Calculated properties

compound, space group, case, method, remark, result
Ga2AlSb3, P3m1, -, PET-MAD-S 1.6 (machine-learned potential), -, elastic constant C44 23.86 GPa; Poisson's ratio ν_H in the Hill approximation 0.267; Vickers hardness predicted by an empirical model 4.141 GPa; polycrystalline P-wave velocity 4.130 km s⁻¹; transverse sound velocity v_t of the polycrystalline aggregate 2.330 km s⁻¹; Debye temperature from elastic wave velocities 250.8 K
Cd4HgS5, R3m, -, Stillinger-Weber (force field), -, elastic constant C44 34.49 GPa
CdZnTe2, P-4m2, -, PET-OMAD-S (machine-learned potential), -, elastic constant C44 24.31 GPa; Poisson's ratio ν_H in the Hill approximation 0.315; polycrystalline P-wave velocity 3.393 km s⁻¹; transverse sound velocity v_t of the polycrystalline aggregate 1.765 km s⁻¹; Debye temperature from elastic wave velocities 187.1 K
LiMg2Ga, Fm-3m, -, PBE, -, elastic constant C44 35.89 GPa; Poisson's ratio ν_H in the Hill approximation 0.283; polycrystalline P-wave velocity 4.913 km s⁻¹; transverse sound velocity v_t of the polycrystalline aggregate 2.705 km s⁻¹; Debye temperature from elastic wave velocities 338.1 K
InGa3Se4, P3m1, -, PET-OMAD-S+D3(BJ) (machine-learned potential), -, elastic constant C44 15.27 GPa
CoAl7, P-6m2, -, EAM (force field), doubtful: it relaxed to a cell whose proportions differ from the given one's by over 8%, elastic constant C44 22.21 GPa; Poisson's ratio ν_H in the Hill approximation 0.340
GaAlN2, P4/mmm, on the lattice of ScAlN2, PET-OMat-S (machine-learned potential), -, elastic constant C44 201.9 GPa
damiaoite (PtIn2), -, -, r2SCAN, -, elastic constant C44 32.93 GPa; Poisson's ratio ν_H in the Hill approximation 0.368; polycrystalline P-wave velocity 3.730 km s⁻¹; transverse sound velocity v_t of the polycrystalline aggregate 1.704 km s⁻¹; Debye temperature from elastic wave velocities 204.2 K
simple cubic Ge, Pm-3m, -, SCAN, -, elastic constant C44 15.06 GPa
CaMoSe2Cl, I-4m2, -, PET-OMat-S (machine-learned potential), -, elastic constant C44 6.41 GPa; Poisson's ratio ν_H in the Hill approximation 0.390; polycrystalline P-wave velocity 3.651 km s⁻¹; transverse sound velocity v_t of the polycrystalline aggregate 1.551 km s⁻¹; Debye temperature from elastic wave velocities 173.2 K
ScTaFeCo, P4mm, -, PET-OMat-S (machine-learned potential), -, elastic constant C44 65.45 GPa; Poisson's ratio ν_H in the Hill approximation 0.289; polycrystalline P-wave velocity 4.985 km s⁻¹; transverse sound velocity v_t of the polycrystalline aggregate 2.715 km s⁻¹; Debye temperature from elastic wave velocities 366.6 K
Ge3Sn3N8, P-6, -, PET-OMat-S (machine-learned potential), -, elastic constant C44 43.37 GPa; Poisson's ratio ν_H in the Hill approximation 0.270; Vickers hardness predicted by an empirical model 7.698 GPa; polycrystalline P-wave velocity 5.399 km s⁻¹; transverse sound velocity v_t of the polycrystalline aggregate 3.030 km s⁻¹; Debye temperature from elastic wave velocities 410.2 K
Au3NbSe4, P-43m, -, PBE, -, elastic constant C44 13.27 GPa
Pb2Bi, P63/mmc, -, PET-OMAD-S (machine-learned potential), -, elastic constant C44 0.87 GPa; Poisson's ratio ν_H in the Hill approximation 0.457
Zr4Nb2C3N3, P-3m1, -, PET-OMat-S (machine-learned potential), -, elastic constant C44 166.4 GPa
HfMoCN, P3m1, -, PET-OMat-S (machine-learned potential), -, elastic constant C44 138.0 GPa; Poisson's ratio ν_H in the Hill approximation 0.242; polycrystalline P-wave velocity 6.866 km s⁻¹; transverse sound velocity v_t of the polycrystalline aggregate 4.004 km s⁻¹; Debye temperature from elastic wave velocities 590.7 K